Calculations on YSc<sub>4</sub>N<sub>5</sub> (P6<sub>3</sub>/mmc) with r²SCAN yield a theoretical density of 4.70 g/cc, a formation energy with respect to competing phases of 61 meV per atom and a crystal binding energy relative to isolated atoms of 6.49 eV/atom. Calculations on Ba<sub>2</sub>ZnZrS<sub>5</sub> (Cm) with r²SCAN yield a theoretical density of 4.30 g/cc, a formation energy with respect to competing phases of 61 meV per atom and a crystal binding energy relative to isolated atoms of 4.78 eV/atom. With r²SCAN+rVV10, we obtain for RuPd3P5 (Cc) a theoretical density of 6.78 g/cc, a formation energy with respect to competing phases of 84 meV per atom, a crystal binding energy relative to isolated atoms of 4.68 eV/atom and a DOS(E<sub>F</sub>) of 0.18 per eV per atom. With r²SCAN, we obtain for Au2ScCrS4 (C2/c) a theoretical density of 6.14 g/cc, a formation energy with respect to competing phases of 35 meV per atom and a crystal binding energy relative to isolated atoms of 4.32 eV/atom.